Computed values

near-interfacial V_O in an amorphous Al2O3/InGa3Zn2O8 bilayer, both layers amorphous, 2.0 Å into the amorphous Al2O3 from interface 1
functional: HISS
remark: one site in one model; one charge is only metastable; the defect moves or rebonds away from this site; an unsure charge correction; a lower structure may be missing; the same calculation in HSE06 missed its lab check
trap energy E_T − E_V for the +2/+1 transition, with respect to the a-InGa3Zn2O8 valence band: 5.97 eV
trap energy E_T − E_V for the +2/0 transition, with respect to the a-InGa3Zn2O8 valence band: 4.47 eV

amorphous In-Ga-Zn-O (In:Ga:Zn = 1:1:4), O atom (bonded to 4 Zn; 2.99 Å from the defect) at interstitial H (charge -1; as a hydroxyl; nearest metals Zn at 2.3 Å, Zn at 2.5 Å, Zn at 2.5 Å, Zn at 2.6 Å and Zn at 2.9 Å)
functional: DFT-r2SCAN
remark: not checked against measurements; a learned potential made the glass; metals trap two of the electrons, and in HSE06 such forms are almost never as stable as charge +1; includes a lasting rearrangement of the glass; without the cell's charged background, about 0.2 eV higher per unit of positive charge; with the core hole its sign may differ
initial-state ΔBE(O 1s) vs. the O mean in the defect-free film: 0.26 eV
defect-induced initial-state shift in the O 1s binding energy of the same atom: -0.23 eV

single Al adatom at a B-type step on Al(111) with 50% W in the edge row, at every other site
functional: RPBE
remark: the added element's arrangement is assumed
energy change on moving from the terrace to the foot of the step: -1.136 eV

monoclinic HfO2, nearest-neighbor Cu_i–N_O pair, charge -1, spin 1/2, on the O site with 4 Hf at a mean 2.20 Å, about C1 symmetry, nucleus: Hf with 7 O at 2.09 to 2.24 Å and 1 Cu at 2.72 Å, 2.72 Å from the atom with the most spin
functional: PBEsol on HSE06 geometries
remark: hardly checked against measurements for such a metal; this charge is never the stable one; the orbital term is left out, and may be large; the isotropic part lacks core polarization
isotropic component of the ¹⁷⁷Hf hyperfine tensor: -0.80 MHz
¹⁷⁷Hf anisotropic hyperfine parameter b (A∥ = a + 2b): 3.38 MHz

hydroxylated wurtzite ZnO(0001), OH_br density = 5.6 nm⁻² (br = bridging), reaction O-H* + O-Zn(OH)* → (O)2Zn* + H2O (condensation; following O-H* + ZnMe2 → O-ZnMe* + CH4 and then O-ZnMe* + H2O → O-Zn(OH)* + CH4; the grafted Zn is bonded to one O and one OH of the surface), 1.08 nm² cell
functional: HSE06-D3(BJ)//r2SCAN+rVV10
remark: not checked against measurements; the polar slab has an unscreened field
energy of reaction to the separated products, best of the sites examined: 1.89 eV

a-SiO2 (4.1 OH/nm²), band of the O-H stretch of OH bonded to Si (one mode per cell) at the reacting site after the step O-H* + O-HfI3* → (O)2HfI2* + HI (earlier: HfI4 binds at O-H and loses I as HI), 1.5 nm² cell
functional: DFT-PBEsol
remark: not checked against measurements; one small patch, and a learned potential made the glass; the product may have lower forms; rough, from few k-points
infrared band strength per cell, summed over the two in-plane axes: 520 km/mol

slab model of the orthorhombic Pca21 HfO2 (111) surface (free-standing, 6 cation layers), polar axis c, with 1 × (OH⁻ added on the positive face and H⁺ added on the negative face), doped with 2 Al for Hf and 1 O vacancy per 45 Å² cell, dopants in the outermost cation layer at the polarization's positive face
functional: one-shot HSE06 on r2SCAN+rVV10 orbitals and geometries
remark: not checked against measurements; includes a lasting rearrangement of the host; sensitive to the arrangement of H; the k-mesh can miss a band edge
ionisation energy E_I on the P+ side: 7.72 eV
IP on the negative side of the polarization: 6.88 eV
electron affinity χ of the positively poled surface: 1.91 eV
E_vac − E_CBM at the negative polar face: 1.07 eV
calculated E_g (counting any surface states): 5.81 eV

clean Mo(110), band of the up-and-down vibration of H bonded to three Mo (mixed with the in-plane vibration of H bonded to three Mo; one mode per cell) at the reacting site after the step BH3 → BH2* + H*, 1.1 nm² cell
functional: rev-vdW-DF2
remark: such values missed their lab check in r2SCAN+rVV10; the product may have lower forms
harmonic vibrational wavenumber ν̃: 1152 1/cm

monoclinic ZrO2, nearest-neighbor Ga_Zr–F_O pair, charge +1, spin 1/2, on the O site with 3 Zr at a mean 2.09 Å, about C1 symmetry
functional: DFT-HSE06
remark: a lower, rearranged state exists
sum of F atomic spin populations: 0.00 electrons
sum of Ga atomic spin populations: -0.01 electrons
sum of O atomic spin populations: 1.03 electrons
sum of Zr atomic spin populations: -0.02 electrons

Mg_Hf substitution in amorphous HfO2 and amorphous SiO2 stacked between TiN(001) electrodes with 1.7 more O atoms per nm², 2.5 Å from the electrode's outer plane at interface 1 (with the amorphous HfO2), at a site bonded to 1 N + 6 O, 8.6×10¹³ per cm²
functional: LAK
remark: one site in one model; not checked against measurements
formation energy at the electrode Fermi level, referenced to hcp Mg and hcp Hf: 0.96 eV

zinc-blende GaP, Nb_Ga center, in its lowest form at each charge
functional: DD-r2SCAN
remark: the spin is unsure; not checked against measurements
algebraically smallest eigenvalue of P_ij, the elastic dipole tensor, in the -1 charge state with E_F at the valence-band edge (positive if the crystal expands): 2.9 eV
intermediate principal component of the defect elastic dipole in charge state -1, Fermi energy at the valence-band maximum, positive for a defect that expands the host: 2.9 eV
most positive principal value of the elastic dipole tensor for charge state -1, Fermi level pinned at the VBM (positive for an expansive defect): 5.5 eV

SiC in F-43m, in compression along [110], other stresses relaxed
functional: DFT-r2SCAN
deformation energy (12% compressive strain): 290.8 meV/atom

non-crystalline In-Ga oxide of metal composition In:Ga = 3:1, O atom (bonded to 2 In and 1 Ga; to 3 In and 1 Ga without the defect; 3.94 Å from the defect) at interstitial H (charge -1; as H on metal; nearest metals In at 1.7 Å, In at 2.1 Å, In at 2.9 Å, Ga at 3.0 Å and In at 3.6 Å)
functional: DFT-r2SCAN
remark: such values missed their lab check; a learned potential made the glass; usually not the lowest form at this charge; includes a lasting rearrangement of the glass
C_Q (e²qQ/h) of ¹⁷O: 5.70 MHz
EFG tensor asymmetry: 0.23

amorphous In-Ga-Zn oxide (In:Ga:Zn = 5:1:3), In atom (bonded to 5 O; 3.66 Å from the defect) at an O vacancy holding two H (charge +2; as one H on metal and a hydroxyl; the missing O was bonded to 2 In and 2 Zn; nearest metals In at 1.9 Å, Zn at 2.1 Å, Zn at 2.2 Å, In at 2.6 Å and Zn at 3.7 Å)
functional: LAK on r2SCAN geometries
remark: such values missed their lab check, which had only other elements; a learned potential made the glass
¹¹⁵In C_Q: -143 MHz

non-crystalline Ga-Zn oxide of metal composition Ga:Zn = 5:1, O atom (neighbours Ga at 1.86 Å (which has 3 O), Ga at 1.87 Å (4 O), Ga at 2.18 Å (4 O); 2.77 Å from the defect) at an O vacancy with one H 2.4 Å away (charge -1; as H on metal; the missing O was bonded to 2 Ga and 1 Zn; the metals nearest to the vacant site are Ga at 1.5 Å, Zn at 1.7 Å, Ga at 2.1 Å, Ga at 2.6 Å and Ga at 2.9 Å)
functional: LAK on r2SCAN geometries
remark: such values missed their lab check; a learned potential made the glass; metals trap two of the electrons
C_Q (e²qQ/h) of ¹⁷O: 5.13 MHz
EFG tensor asymmetry: 0.81

a single Cl adatom on bare TiC(100)
functional: rev-vdW-DF2
remark: the same calculation in r2SCAN+rVV10 missed its lab check on barriers
adatom migration barrier for hopping in the most favourable direction: 0.184 eV